DFT results

When Rb<sub>3</sub>LaMo<sub>2</sub>O<sub>8</sub> (P2<sub>1</sub>, no. 4) is calculated with r²SCAN+U (remark: the magnetic order is undecided), the net magnetization is 0.07 μB per atom.
When NaScIrH<sub>6</sub> (F-43m, no. 216) is calculated with r2SCAN, the net magnetization is 0.00 μB per atom.
We ran r2SCAN on HfW<sub>2</sub>N<sub>4</sub> (Pnnm, no. 58) and found that its net magnetization is 0.00 μB per atom.
When NiZn<sub>2</sub>Ga (P6<sub>3</sub>/mmc, no. 194) is calculated with r2SCAN, the net magnetization is 0.00 μB per atom.
When AsTe2 (P-3m1) is calculated with r²SCAN+rVV10, the net magnetization is 0.00 μB per atom.
We ran r2SCAN on RhGa3 (P42/mnm) and found that its net magnetization is 0.00 μB per atom.
We ran r2SCAN on Mg<sub>2</sub>Cu<sub>2</sub>Be<sub>15</sub> (R-3m, no. 166) and found that its net magnetization is 0.00 μB per atom.
When Ta<sub>2</sub>W<sub>3</sub>GeSi<sub>9</sub> (I4mm, no. 107) is calculated with r²SCAN+rVV10, the net magnetization is 0.00 μB per atom.
We ran HSEsol on Sc2Si4O11 (C2/c) and found that its net magnetization is 0.00 μB per atom.
When ordered CdSe<sub>0.5</sub>S<sub>0.5</sub> (Pna2<sub>1</sub>, no. 33) is calculated with r²SCAN+rVV10, the net magnetization is 0.00 μB per atom.
We ran r2SCAN on CuIn4Se6 (P1) and found that its net magnetization is 0.00 μB per atom.
When Y<sub>2</sub>NiB<sub>3</sub> (Pmmm, no. 47) is calculated with r2SCAN, the net magnetization is 0.00 μB per atom.
When In4ON3 (P-43m) is calculated with r²SCAN+rVV10, the net magnetization is 0.00 μB per atom.
When Rb2K4O (P21/m) is calculated with r2SCAN, the net magnetization is 0.00 μB per atom.
When ZnAlSiN<sub>3</sub> (P2<sub>1</sub>, no. 4) is calculated with HSE06, the net magnetization is 0.00 μB per atom.
We ran r²SCAN+rVV10 on CsGeH<sub>3</sub> (R3m, no. 160) and found that its net magnetization is 0.00 μB per atom.
We ran r2SCAN on CaSn<sub>2</sub>N<sub>2</sub> (R-3m, no. 166) and found that its net magnetization is 0.00 μB per atom.
We ran HSE06 on KMo2O4 (P1) and found that its net magnetization is 0.00 μB per atom.
We ran r2SCAN on Cs4Al2O5 (Pnma) and found that its net magnetization is 0.00 μB per atom.
When Ca3V2O8 (C2/c) is calculated with HSE06, the net magnetization is 0.00 μB per atom.
When ordered Ga<sub>0.5</sub>Al<sub>0.5</sub>O (R-3m, no. 166) is calculated with r2SCAN, the net magnetization is 0.00 μB per atom.
We ran r2SCAN on Sr<sub>3</sub>Ga<sub>4</sub>Al<sub>3</sub>Ge<sub>16</sub> (P-43n, no. 218) and found that its net magnetization is 0.00 μB per atom.
We ran r2SCAN on CaOs<sub>6</sub>Si<sub>4</sub> (P-6m2, no. 187) and found that its net magnetization is 0.00 μB per atom.
When D023 MgAg<sub>3</sub> is calculated with r2SCAN, the net magnetization is 0.00 μB per atom.
We ran r2SCAN on Zr<sub>5</sub>Ti<sub>3</sub>Tc (R3, no. 146) and found that its net magnetization is 0.00 μB per atom.
When InGaVO<sub>4</sub> (Imma, no. 74) is calculated with r2SCAN, the net magnetization is 0.00 μB per atom.
When Nb<sub>3</sub>Be<sub>2</sub>Ga<sub>2</sub>Si<sub>2</sub> (Immm, no. 71) is calculated with r2SCAN, the net magnetization is 0.00 μB per atom.
We ran r²SCAN+rVV10 on NbIrGe (Pnma) and found that its net magnetization is 0.00 μB per atom.
When Cu3AgP8 (P21) is calculated with r2SCAN, the net magnetization is 0.00 μB per atom.
When Rh<sub>2</sub>Si (Fm-3m, no. 225) is calculated with r2SCAN, the net magnetization is 0.00 μB per atom.
We ran r2SCAN on alpha-MnS (Fm-3m, no. 225) and found that its net magnetization is 0.00 μB per atom.
When HfTi<sub>2</sub>O<sub>3</sub> (P-6, no. 174) is calculated with r²SCAN+U, the net magnetization is 0.00 μB per atom.